* N3ScY2 (space group P-3m1, no. 164), (10-10)-oriented surface, top layer YN, then ScN, from the bulk band edges: DFT-HSE06 electron affinity 2.74 eV
* HfZrO4 (space group Pc), Mg on Hf's site next to W on Hf's site, an ordered alloy: DFT-HSE06 (remark: some electrons of Mg_Hf–W_Hf(-5) may be the host's own; Mg_Hf–W_Hf(-5) may not be converged) metastable transition level above valence band (-4/-5) 5.24 eV, metastable transition level below conduction band (-4/-5) 0.34 eV
* wurtz-kesterite Ag2CdS4Sn, H_i defect: r2SCAN+rVV10 with HSE06 band edges transition level above valence band (+1/-1) 1.29 eV, transition level below conduction band (+1/-1) 0.29 eV
* Cr6DyGe6 (space group Amm2, no. 38), (100)-oriented surface, top layer a half-occupied layer of DyGe2, then 3 Cr: DFT-r2SCAN tensile surface stress averaged over directions 0.3 N/m
* Mg2P2Zn (space group P3m1, no. 156), P_Zn defect: r2SCAN with HSE06 band edges emission width at 300 K (hole capture at charge -2) 0.37 eV
* RhSbS (space group P213), (210) surface, ending in 2 Sb over 2 Rh: DFT-r2SCAN tensile surface stress averaged over directions 0.7 N/m
* Be3Se4Zn (space group P-43m, no. 215), (100)-oriented surface, top layer a half-occupied layer of Be, then 2 Se: DFT-r2SCAN surface energy 0.78 J/m²
* Ca3SiO (space group Imma), (121) surface, ending in 2 Ca over Ca, from the bulk band edges: DFT-HSE06 (remark: The ionisation energy lies outside the usual range, so it may be wrong) ionization energy 1.72 eV
* Cu2Se3Ti (space group C2/m, no. 12), Se_i defect, at the defect's most favorable μ limit: r2SCAN with HSE06 band edges (remark: further charges may be stable) formation energy with Fermi level at valence band top (charge 0) 2.39 eV
* shandite-type Co3InS2Sn: DFT-r2SCAN volume 15.4 Å³ per atom
* BiMgO5V (space group P2_1/c, no. 14), Li_Mg defect: DD-RSH-CAM (remark: further charges may be stable) transition level above valence band (+1/-1) 1.33 eV, transition level below conduction band (+1/-1) 4.31 eV
* dicalcium aluminate (Ca2Al2O5) (space group Ima2, no. 46), V_O defect, Wyckoff 8c, x = 0.01, y = 0.75, z = 0.24, in the chemical potential limit that most favors the defect: r2SCAN with HSE06 band edges (remark: further charges may be stable) formation energy with Fermi level in mid gap 0.19 eV
* Ba2CuPt (space group R3m, no. 160), (0001)-oriented surface, top layer Ba, then PtCu: r2SCAN+rVV10 work function 2.58 eV
* As3Ge2Hg2P (space group C2, no. 5), (110)-oriented surface, top layer As, then Ge and, on the other side, top layer Hg, then As: r2SCAN+rVV10 mean surface energy 0.70 J/m², mean tensile surface stress averaged over directions 0.1 N/m
* Ba2O6SeSr (space group Fm-3m, no. 225), Li_Sr defect, at the defect's most favorable μ limit: r2SCAN with HSE06 band edges formation energy with Fermi level at valence band top (charge +1) 1.13 eV, formation energy with Fermi level at valence band top (charge 0) 1.14 eV, formation energy with Fermi level at valence band top (charge -1) 2.04 eV
* Cu2Al2Te3Se (space group C2), Al on Cu's site: DFT-HSE06 (remark: further charges may be stable) transition level above valence band (+2/0) 1.20 eV, transition level below conduction band (+2/0) 0.84 eV
* Ba2GaNbO6 (space group Fm-3m, no. 225), Nb-site vanadium: DFT-HSE06 (remark: further charges may be stable) transition level above valence band (+2/0) 1.00 eV, transition level below conduction band (+2/0) 3.81 eV, transition level above valence band (0/-1) 2.26 eV, transition level below conduction band (0/-1) 2.55 eV, transition level above valence band (-1/-2) 3.07 eV, transition level below conduction band (-1/-2) 1.74 eV
* AlGeP (space group P3m1, no. 156), Se_P defect, 1b site at fractional coordinates 1/3, 2/3, 0.08, optimal growth conditions for forming this defect: r2SCAN with HSE06 band edges (remark: further charges may be stable) formation energy with Fermi level in mid gap 0.57 eV
* CaSiN2 (space group Pbca), interstitial Si: r2SCAN with HSE06 band edges emission width at 300 K (hole capture at charge -1) 0.57 eV
* Mn5Sn7 (space group I4mm), (100) surface, ending in half a plane of Sn over half a plane of Mn and Mn and, on the other side, ending in half a plane of Mn over half a plane of Sn and Mn3Sn3: DFT-r2SCAN mean surface energy 0.80 J/m², mean tensile surface stress averaged over directions 0.9 N/m
* PtTeSe4 (space group C2/m), Al on Te's site: r2SCAN+rVV10 with HSE06 band edges (remark: Its formation energy is below zero at every Fermi level, so either the crystal takes up this defect in bulk, or a competing phase that would limit it isn't listed) transition level above valence band (0/-1) 0.01 eV, transition level below conduction band (0/-1) 0.42 eV
* half-Heusler zirconium nickel tin (space group F-43m, no. 216), As_Sn defect, at the defect's most favorable μ limit: r2SCAN with HSE06 band edges (remark: further charges may be stable) formation energy with Fermi level at valence band top (charge +1) -0.35 eV, formation energy with Fermi level at valence band top (charge 0) 0.22 eV
* Mg3O4Zn (space group Cmmm, no. 65), (010)-oriented surface, top layer Mg2O2, then MgZnO2, from the bulk band edges: DFT-HSE06 electron affinity 0.66 eV
* cubic hafnia (space group Fm-3m, no. 225), (111)-oriented surface, top layer O, then Hf, from the bulk band edges: DFT-HSE06 ionization energy 7.79 eV